Simulation summary

We ran MACE-MPA-0 (machine-learned potential) on tetragonal CoPtNi3Al5 (P4mm) (P4mm site ordering, fraction of unlike pairs = 18%) and found that its atomic volume is 12.4 Å3/atom.